{"compound": "LaMgPtAl", "space_group": "Cmc21", "method": "r2SCAN", "DOS(E_F) [per eV per atom]": 0.40}
{"compound": "PdPt6Sb2", "space_group": "Immm", "method": "r2SCAN", "DOS(E_F) [per eV per atom]": 0.56}